DFT results

ScₓMg₁₋ₓB₂ (x = 0.5) in P6/mmm, randomly mixed alloy | r2SCAN meta-GGA | formation energy -0.5 eV atom⁻¹
LaSnO in P4/nmm | r2SCAN meta-GGA | formation energy -2.4 eV atom⁻¹
Zn₂SiO₄-II | r2SCAN meta-GGA | formation energy -2.2 eV atom⁻¹; vs measured: Zn2SiO4 (R-3): formation enthalpy = -1636.7 kJ/mol (298 K)
Nb7Mo in P4/mmm | r2SCAN meta-GGA | formation energy 0.0 eV atom⁻¹
(AgₓCu₁₋ₓ)₂ZnSiS₄ (x = 0.625) in Pc, randomly mixed alloy | r2SCAN meta-GGA | formation energy -0.6 eV atom⁻¹
ZnₓMg₁₋ₓV₂O₄ (x = 0.375) in I4₁/a, randomly mixed alloy | r2SCAN+U | formation energy -2.6 eV atom⁻¹
ScS₁₋ₓPₓ (x = 0.267) in Fm3̄m, randomly mixed alloy | r2SCAN meta-GGA | formation energy -2.0 eV atom⁻¹
Gd₂Sn₁.₅Ru₀.₅O₇ in Fd3̄m, randomly mixed alloy | r2SCAN meta-GGA | formation energy -2.7 eV atom⁻¹
Cu₂Hg₀.₅Fe₀.₅SiS₄ in Pmn2₁, randomly mixed alloy | r2SCAN meta-GGA | formation energy -0.5 eV atom⁻¹
InₓRu₁₋ₓSb (x = 0.933) in F4̄3m, randomly mixed alloy | r2SCAN+rVV10 | formation energy -0.1 eV atom⁻¹
MnP-type ZrTe in Pnma | r2SCAN meta-GGA | formation energy -1.0 eV atom⁻¹
Ba₄PdN in C2/m | r2SCAN+rVV10 | formation energy -0.5 eV atom⁻¹